Simulation summary

Within r2SCAN, Mg8IrSn2 in Immm, no. 71 is found to have a N(E_F) with SOC of 0.28 per eV per atom.
Ba2IrBiN in P4/mmm, no. 123 was studied in r2SCAN+rVV10, where its Re(ε) at 633 nm equals 1.5 and its imaginary relative permittivity (2nk) at 633 nm equals 5.2.
NiIr2Zn3 in Cmmm, no. 65 was studied in r2SCAN, where its Ni 3d PDOS at E_F (states/eV/Ni atom) equals 0.63, its Ir 5d PDOS at E_F (states/eV/Ir atom) equals 0.57 and its Zn 3d PDOS at E_F (states/eV/Zn atom) equals 0.022.
Within r2SCAN, SrIr4Si3 in P4/mmm, no. 123 is found to have a reflectance (λ = 450 nm) of 49 %, a reflectance (λ = 550 nm) of 46 %, a reflectance (λ = 633 nm) of 43 % and a reflectance (λ = 650 nm) of 42 %.
C16H18ClNO in P-1, no. 2 was studied in r2SCAN+rVV10, where its E above hull equals 195 meV per atom, its energy of cohesion equals 4.82 eV atom⁻¹ and its mass density equals 1.38 g/cm^3.
Within r2SCAN, Sc6PdAl5 in Cmmm, no. 65 is found to have a mean Bader charge on scandium atoms of 1.37 e, a mean Bader charge on palladium atoms of -1.84 e and a mean Bader charge on aluminum atoms of -1.27 e.
Within r2SCAN, Zr5Rh4Cu in P4/mmm, no. 123 is found to have a worst-axis ρ_0λ of 21.3 ×10⁻¹⁶ Ω m².
Within r2SCAN+U, LiCa2Mn2Si5O14(OH) in P-1, no. 2 is found to have an elastic stiffness C44 of 69.9 GPa, an elastic stiffness C55 of 42.2 GPa, an elastic stiffness C66 of 37.3 GPa, an elastic stiffness C14 of 0.8 GPa, an elastic stiffness C15 of 9.2 GPa and an elastic stiffness C16 of 6.2 GPa.
Sc6Ni2Au in Immm, no. 71 was studied in r2SCAN, where its absorptive part of the interband relative permittivity at 0.5 eV equals 64, its absorptive part of the interband relative permittivity at 0.75 eV equals 41, its absorptive part of the interband relative permittivity at 1 eV equals 34, its absorptive part of the interband relative permittivity at 1.25 eV equals 31, its absorptive part of the interband relative permittivity at 1.5 eV equals 28 and its absorptive part of the interband relative permittivity at 2 eV equals 17.
Within r2SCAN+rVV10, RbMg2In2Cl7 in C2/m, no. 12 is found to have a nearest-neighbour bond length d(Mg–Cl) of 2.45 Å, a nearest-neighbour bond length d(In–Cl) of 3.02 Å and a nearest-neighbour bond length d(Rb–Cl) of 3.48 Å.
Ni3IrZn4 in Pmmm was studied in r2SCAN, where its reflectance (λ = 450 nm) equals 49 %, its reflectance (λ = 550 nm) equals 60 %, its reflectance (λ = 633 nm) equals 61 % and its reflectance (λ = 650 nm) equals 61 %.
YSc2MgPd4 in R-3m, no. 166 was studied in r2SCAN, where its 4d-projected electron count per Y site in the occupied bands equals 2.1, its band center ε_4d − E_F of occupied Y states equals -2.68 eV, its 3d-projected electron count per Sc site in the occupied bands equals 1.7, its band center ε_3d − E_F of occupied Sc states equals -2.34 eV, its 4d-projected electron count per Pd site in the occupied bands equals 9.4 and its band center ε_4d − E_F of occupied Pd states equals -3.51 eV.
Within r2SCAN + SOC, Pb4Zn2Si3O11(SO4) in P21 is found to have a r2SCAN band gap with spin-orbit coupling of 3.60 eV.
Within r2SCAN, Gd5Ga3 in P4/ncc is found to have an absorption cross section per unit volume of a small sphere in water from 400 to 700 nm of 21 μm²/μm³ and an absorption cross section per unit volume of a small sphere in water from 700 to 1350 nm of 5.3 μm²/μm³.
Within HSE06, CdGaBrCl4 in C2/m is found to have a theoretical smallest valence-to-conduction band separation at the same k-point of 4.35 eV and a theoretical electronic band gap E_g with SOC included of 4.25 eV.
Within r2SCAN, LaY4Ag5 in P4/mmm, no. 123 is found to have an E_f of -0.31 eV atom⁻¹.
Within r2SCAN, Na3La9O3(BO3)8 in P-62m, no. 189 is found to have a mean Bader basin volume V_Bader of Na of 8.7 Å3, a mean Bader basin volume V_Bader of La of 17.9 Å3, a mean Bader basin volume V_Bader of B of 1.6 Å3 and a mean Bader basin volume V_Bader of O of 14.7 Å3.
Eu2Be2GeO7 in P-421m was studied in r2SCAN, where its largest sphere-integrated spin magnetisation equals 5.96 Bohr magnetons, its mean spin-splitting energy over the uppermost 1 eV of the occupied bands equals 0.010 eV, its average spin splitting within 1 eV above the conduction band minimum equals 0.004 eV and its energy difference E_non-AM − E_AM between the most stable non-altermagnetic and altermagnetic orders equals -0.3 meV per magnetic atom.
Within r2SCAN, Rb2Zn5P4 in Cmcm is found to have a hole mass along the a-axis of 0.36 m_e, a hole mass parallel to the c-axis of 0.72 m_e and a hole effective mass along b of 0.97 m_e.
Within r2SCAN + SOC, WO3 in P21/c is found to have a valence-band spin splitting of 0.00 meV, a valence-band spin-splitting coefficient α of 0.00 eV Å, a conduction-band spin splitting of 0.00 meV and a SOC-induced spin-splitting parameter α (conduction band) of 0.00 eV Å.
Within r2SCAN, Na3Y3MnS8 in R-3m, no. 166 is found to have an effective mass of electrons in the (001) plane of 0.98 m_e and an effective electron mass in the c direction of 1.7 m_e.
beta-PbO was studied in r2SCAN+rVV10, where its 6s-projected electron count per Pb site in the occupied bands equals 1.7, its Pb 6s-band center vs. VBM (occupied states) equals -5.76 eV, its 6p-projected electron count per Pb site in the occupied bands equals 1.2, its Pb 6p-band center vs. VBM (occupied states) equals -2.37 eV, its 2p-projected electron count per O site in the occupied bands equals 4.9 and its O 2p-band center vs. VBM (occupied states) equals -2.08 eV.
Ca2Ni3IrP4 in P-4m2, no. 115 was studied in r2SCAN, where its nearest-neighbour bond length d(Ni–P) equals 2.26 Å, its nearest-neighbour bond length d(Ir–P) equals 2.38 Å and its nearest-neighbour bond length d(Ca–P) equals 2.99 Å.
Within r2SCAN, MgPd3Sn2 in C2/m is found to have a plasma frequency of 4.01 eV, an rms electron group velocity at E_F of 6.46 ×10⁵ m/s, a product of resistivity and mean free path of 20.6 ×10⁻¹⁶ Ω m², a ħω_p,min of 3.25 eV, a max. plasma freq. of 4.67 eV and a best-axis ρλ of 15.2 ×10⁻¹⁶ Ω m².